Calculated properties

1. CHCHCHCHCH* + O* -> CHCHCCHCH* + OH* on Rh (100): rev-vdW-DF2 C-H bond length in the transition state (breaking bond) 1.49 Å, H-O bond length in the transition state (forming bond) 1.40 Å, magnitude of the imaginary frequency at the transition state in the rigid-slab approximation 1560 1/cm, q_ads(TS), net Bader charge -1.16 e, E_ZPE(TS) − E_ZPE(IS) -0.12 eV
2. dissociation of adsorbed (CH3)2NNH2 into CH3N(CH2)NH2* and H* on Ru(0001) bearing 1.3 2,4-dimethylpentadienyl per nm², 1.59 nm² cell, dmpd: 2,4-dimethylpentadienyl: rev-vdW-DF2 C-H bond length in the transition state (breaking bond) 1.45 Å, magnitude of the imaginary frequency at the transition state in the rigid-slab approximation 970 1/cm, q_ads(TS), net Bader charge -0.04 e, E_ZPE(TS) − E_ZPE(IS) -0.15 eV
3. CCCHCHO* + O* -> CCCHCO* + OH* on Ir (100): rev-vdW-DF2 C-H bond length in the transition state (breaking bond) 1.52 Å, H-O bond length in the transition state (forming bond) 1.14 Å, magnitude of the imaginary frequency at the transition state in the rigid-slab approximation 962 1/cm, q_ads(TS), net Bader charge -1.38 e, E_ZPE(TS) − E_ZPE(IS) -0.14 eV